First-principles data

## TiN(100) (clean surface), reaction C5H13O2Si* → C3H7* + C2H6O2Si* at a full inhibitor layer of trimethoxy(propyl)silane (bound by Si(nPr)(OMe)3 → SiC5H13O2* + CH3O*; 1.7 per nm²), surface cell area 1.78 nm²
transition-state theory on rev-vdW-DF2//r2SCAN+rVV10 results
remark: r2SCAN+rVV10 missed its lab check on layers' densities and losses; an unconfirmed saddle; the saddle may be that of another motion; with estimated vibrations
Arrhenius Ea of the forward reaction at 250 °C: 1.61 eV
log10 of the forward rate constant in s⁻¹ at 250 °C: -2.0
log10 of the forward rate per site in s⁻¹ at 250 °C, ignoring the reverse reaction: -2.0